First-principles data

Q: What does DFT-r2SCAN give for a single sodium impurity atom in fluorite-type cobalt disilicide (Fm3̄m, No. 225)?
A: The enthalpy of solution of Na is 3.26 eV, the solution energy of Na at the solubility limit is 3.26 eV, the Na-induced volume change per dopant atom is 8.1 Å^3 and the Na–vacancy binding energy is 1.07 eV.

Task: estimate the DFT-r2SCAN result for a single sodium impurity atom in intermetallic Nb₃Ga₂ (P4/mbm, No. 127).
Answer: enthalpy of solution of Na 2.20 eV, solution energy of Na at the solubility limit 2.25 eV, Na-induced volume change per dopant atom 5.0 Å^3 and Na–vacancy binding energy 0.59 eV

Q: What does DFT-r2SCAN give for a dilute Na solute in Hf3N (R-3c)?
A: The enthalpy of solution of Na is 2.92 eV, the solution energy of Na at the solubility limit is 2.92 eV and the Na-induced volume change per dopant atom is 1.4 Å^3.

Q: What does DFT-r2SCAN give for a single sodium impurity atom in Ti₂Si (titanium silicide) (I4/mcm, No. 140)?
A: The enthalpy of solution of Na is 3.62 eV, the solution energy of Na at the solubility limit is 3.62 eV and the Na-induced volume change per dopant atom is 9.4 Å^3.